formula & case & method & remark & result \\
\hline
initially clean Al(100) after adsorption of 6.3 N atoms per nm² & reaction N(g) → N(surface), simulation cell with a 1.27 nm² cross-section parallel to the surface & RPBE//r2SCAN+rVV10 & r2SCAN+rVV10 missed its lab check; a rebuilt layer, which a real surface needn't reach & mean ΔE_rxn from zero up to this coverage -6.39 eV \\
α-Al2O3(1-102) (initially bare) after replacement of 4.1 O/nm² with 2 Cl per O & reaction O(surface) + Cl2(g) → 2 Cl(surface) + 1/2 O2(g), simulation cell with a 1.22 nm² cross-section parallel to the surface & RPBE//r2SCAN+rVV10 & not checked against measurements; a rebuilt layer, which a real surface needn't reach & mean ΔE_rxn from zero up to this coverage -0.25 eV \\
initially bare GaAs(110), after adsorbing 13.3 F per nm² & reaction F(g) → F(surface), 1.35 nm² cell & rev-vdW-DF2//r2SCAN+rVV10 & r2SCAN+rVV10 missed its lab check on metals; a rebuilt layer, which a real surface needn't reach & mean ΔE_rxn from zero up to this coverage -4.47 eV \\
rearranged form of hydroxylated tetragonal SrTiO3(001), SrO-ended, with OH that bridge two Sr and lattice OH, after replacing 3.3 OH per nm² by Br & reaction OH(surface) + 1/2 Br2(g) → Br(surface) + 1/2 O2(g) + 1/2 H2(g), 1.21 nm² cell & RPBE//r2SCAN+rVV10 & not checked against measurements & mean ΔE_rxn from zero up to this coverage 0.92 eV \\
initially bare InP(110), after adsorbing 10.9 Br per nm² & reaction 1/2 Br2(g) → Br(surface), 1.47 nm² cell & RPA@PBEsol//r2SCAN+rVV10 & r2SCAN+rVV10 missed its lab check on metals; a rebuilt layer, which a real surface needn't reach & mean ΔE_rxn from zero up to this coverage -1.26 eV \\
hydroxylated bixbyite Y2O3(111), with 3.1 bridging OH per nm², after adsorbing 2.1 HCl per nm² & reaction HCl(g) → HCl(surface, split or whole), 1.94 nm² cell & rev-vdW-DF2//r2SCAN+rVV10 & not checked against measurements; a rebuilt layer, which a real surface needn't reach & mean ΔE_rxn from zero up to this coverage -2.31 eV; average reaction energy from 1.0 per nm² to this coverage -2.16 eV \\
m-HfO2(-111), initially bare, θ(HCl) = 5.3 nm⁻² & reaction HCl(g) → HCl(surface, split or whole), simulation cell with a 1.31 nm² cross-section parallel to the surface & RPBE//r2SCAN+rVV10 & not checked against measurements; a rebuilt layer, which a real surface needn't reach & average reaction energy from 3.1 per nm² to this coverage -0.61 eV \\
ZrN(100) + 19.1 Cl/nm² (adsorbed on the bare surface) & reaction Cl(g) → Cl(surface), simulation cell with a 0.84 nm² cross-section parallel to the surface & RPBE//r2SCAN+rVV10 & not checked against measurements; a rebuilt layer, which a real surface needn't reach; its electronic state is in doubt; the slab may be too thin & mean ΔE_rxn from zero up to this coverage -3.04 eV \\